First-principles data

* AlN(0001), with three F for every four top Al atoms, surface Al atom (bonded to F and 3 N; 1.7 Å below the adsorbate-free surface's top heavy atom; one of 2 alike) beside intact adsorbed SiCl4, coverage 1.00 per nm²: PBEsol ΔSCF on r²SCAN+rVV10 geometries (remark: its lab check passed, but had no case like this; the slab has an unscreened polarization field; the slab's own field lowers the top's lines by roughly 0.55 eV against the substrate's; its calibration, in a metal, may not carry over; at best metastable, as a reacted form is lower; a bond of the surface opens) Al 2p3/2 BE (vs. E_vac of the adsorbate-free surface, one-point calibration to experiment) 79.40 eV
* normal Al-Sn bond close to the amorphous Al2O3/SnO(001) interface, 0.7 Å into the SnO from interface 1, total charge +1, reaction: Al-H-Sn → Al-Sn + H on a nearby anion: r²SCAN+rVV10 + transition-state theory with a kT/h prefactor (remark: one path at one site in one model; not checked against measurements) log10 k_f (k_f in s⁻¹, ZPE-corrected) at 125 °C 8.0, log10 k_f (k_f in s⁻¹, ZPE-corrected) at 400 °C 10.2, log10 k_−1 (k_−1 in s⁻¹, reverse step, ZPE-corrected) at 125 °C -4.9, log10 k_−1 (k_−1 in s⁻¹, reverse step, ZPE-corrected) at 400 °C 2.6
* α-cristobalite SiO2(101) slab bearing 4.9 single silanols (≡Si-OH) per square nanometer of surface, band of the bend of OH bonded to Si (mixed with the Si-O stretch of O bonded to Hf and Si; one mode per cell) at the reacting site after the step O-Hf(OMe)3* → O-HfH(OMe)2* + H2C=O (earlier: Hf(OMe)4 monomer binds at O-H and loses OMe as MeOH), 1.6 nm² surface cell: r²SCAN+rVV10 (remark: not checked against measurements; the product may have lower forms) IR intensity per cell with the field normal to the surface 240 km/mol
* H2O on Mo(110) in the presence of preadsorbed acac (2.3 ligands/nm²), 1.75 nm² cell, acac: acetylacetonate: optB88-vdW//rev-vdW-DF2 (remark: the same calculation in rev-vdW-DF2 missed its lab check on clean surfaces; the layer has a lower arrangement that the search missed) chemisorption or physisorption energy (negative if bound) -0.84 eV
* Si(111), with one OH on each top Si atom, etch step (*Si)3Si(OH) + H2O(g) + H2O(g) → (*Si)2Si(OH)2 + *SiH + H2O(g) (H2O breaking the Si-Si back bond, with a second H2O as the proton's relay), 1.15 nm² cell: r²SCAN+rVV10 (remark: its k-points omit Γ, so the gap may be too wide) vacuum-aligned HOMO level of the starting slab -4.56 eV, pre-reaction lowest unoccupied energy level of the slab with respect to vacuum -3.26 eV, highest occupied orbital energy ε_HOMO of the slab relative to E_vac (post-step, any volatile product removed) -4.79 eV, E_LUMO of the reacted slab (E_vac = 0, any gas product removed) -3.50 eV
* boron carbide in Cm, Te dopant on a C site, substitutional 2a site bonded to 6 B, mean bond length at the site 1.74 Å, atoms exchanged with the pure elemental phases: hybrid DFT (HSE06) (remark: not checked against measurements) defect formation energy E^f for a mid-gap Fermi level 8.27 eV, thermodynamically stable charge state at E_F = E_VBM + E_g/2 2 e, formation energy at the VBM for charge state +2 4.46 eV, formation energy at the VBM for charge state 0 8.69 eV, formation energy at the VBM for charge state -2 14.20 eV
* Gd-doped antipolar orthorhombic Pbca Hf0.25Zr0.75O2 with 6.25% Gd on the cation sites and 1.56% charge-compensating O vacancies on the O sites, no applied stress, one SQS realization with cell contents Zr23Hf7Gd2O63: DFT (r2SCAN) (remark: not checked against measurements) energy difference from the polar Pca2_1 phase, E − E(Pca2_1) -7.2 meV per formula unit
* N loss from HCN* to give CH* and N* on the Si-terminated (112) facet of tetragonal-phase WSi2 already covered by 12.1 N adatoms per nm², supercell area of 1.24 nm²: rev-vdW-DF2 (remark: not checked against measurements; the surface itself rearranges; the layer rearranges into a lower form than its reference; the layer rearranges into a higher form than its reference, and a lower one may exist; the layer has a lower arrangement that the search missed; may include a further rebuilding of the surface) reaction energy at infinite separation of the adsorbed species -0.38 eV